Computed values

RPBE gives a (10-12) slab of Ti3ReRh2 intermetallic (#164) (slab: large) a RPBE adsorption energy of H of -0.949 eV.

RPBE gives the (01-12) surface of Fe5Si (P-3m1) a RPBE adsorption energy of H of -0.66 eV, a RPBE adsorption energy of S of -2.35 eV and a RPBE adsorption energy difference E_ads(H) − E_ads(S) of 1.69 eV.

RPBE gives a (112) slab of actinium gold germanide AcAu3Ge (#107) a RPBE adsorption energy of H of 0.04 eV, a ΔE_OH* (RPBE) of -0.85 eV and a DFT-RPBE adsorption energy of atomic hydrogen minus that of OH of 0.89 eV.

RPBE predicts that a (0001) slab of Hf2AlC MAX phase (#194) has a RPBE adsorption energy of H of -1.323 eV.

RPBE predicts that C49 TiSi2 (Cmcm) has a RPBE adsorption energy of H of -0.14 eV, a RPBE adsorption energy of Cl of -1.24 eV and a RPBE adsorption energy difference E_ads(H) − E_ads(Cl) of 1.10 eV.

RPBE predicts that Cr3Si-type Zr3Hg has a RPBE adsorption energy of H of -0.97 eV.

RPBE gives a (301) slab of FeCo4Ni4 intermetallic (#139) a RPBE adsorption energy of H of -0.41 eV, a RPBE adsorption energy of O of -0.11 eV and a RPBE adsorption energy difference E_ads(H) − E_ads(O) of -0.30 eV.

RPBE gives a (100) slab of B20 RhSn a RPBE adsorption energy of H of 0.02 eV, a ΔE_OH* (RPBE) of 0.46 eV and a DFT-RPBE adsorption energy of atomic hydrogen minus that of OH of -0.44 eV.